La$_2$Co$_3$AgSi$_4$ (C222, No. 21) by AM05 (remark: doubtful: it includes the strain energy of another functional's geometry) -> formation energy -0.6 eV atom⁻¹
NbNiCo$_4$ (F-43m, No. 216), using the NbRhCo$_4$ cell parameters by PET-OMat-S (machine-learned potential) (remark: without LO-TO splitting) -> highest-frequency Γ mode without LO–TO splitting 353 cm^-1